First-principles data

rhombohedral Ni3C (10-14) on β-Li3Sb (100), lattice match 3 by r2SCAN+rVV10 => closest atomic contact across the interface 1.99 Å, interfacial dipole shift 2.57 eV
orthorhombic CrB (010)/cubic BeS (110) stack by r2SCAN+rVV10 with HSE06 band edges (remark: this method failed a lab check: a barrier's change between two metals on one substrate) => electron injection barrier 1.61 eV, hole injection barrier 2.46 eV
P63/mmc WS2(0001) on P42/nmc ZrO2(101) by r2SCAN+rVV10 with HSE06 band edges => valence band offset of WS2 with respect to ZrO2 2.87 eV, conduction band offset of WS2 with respect to ZrO2 -1.31 eV
MgSSe (Se fraction 0.9375)/CdMgS (Cd fraction 0.8125) heterostructure, (001) orientation, at the in-plane lattice constant of InP by HSE06+SOC => conduction band offset of Cd0.8125Mg0.1875S with respect to MgS0.0625Se0.9375 -1.00 eV, valence band offset of MgS0.0625Se0.9375 with respect to Cd0.8125Mg0.1875S -0.110 eV, calculated Eg(MgS0.0625Se0.9375) 3.54 eV, calculated Eg(Cd0.8125Mg0.1875S) 2.43 eV
cubic Th8O (Fm-3m) by r²SCAN => formation enthalpy -0.60 eV/atom
PtTeSe/PtTe2 vdW heterojunction by HSE06 with r2SCAN's spin-orbit shift (remark: unreliable, as it has next to no gap) => calculated Eg(PtTe2) 0.646 eV, calculated Eg(PtTeSe) 1.13 eV
Fm-3m NaF(100) on F-43m LiZnN(100) by r2SCAN+rVV10 => work of separation 0.592 J m⁻², closest atomic contact across the interface 1.91 Å, interfacial dipole shift -1.66 eV
trigonal TiTe2 (0001) on tetragonal TiSb2 (101) by r2SCAN+rVV10 => work of separation 0.645 J m⁻², closest atomic contact across the interface 2.87 Å, junction contact potential 0.737 eV